Computed values

A sulfur-for-carbon substitution (S<sub>C</sub>) in 4H-carborundum in P6<sub>3</sub>mc (4H, hex. C site, net charge +2, 1E+20 defects/cc, excl. free-carrier scattering, orientation avg.) was studied in HSE06 (partly with r²SCAN force constants) + T-matrix and Boltzmann transport (remark: the same calculation in r2SCAN missed its lab check on dopants that give free carriers; the defect's scattering is probably a little low), where its reduction of the lattice thermal conductivity at 300 K equals 36 % and its added thermal resistivity at 300 K equals 1.2 m K/kW.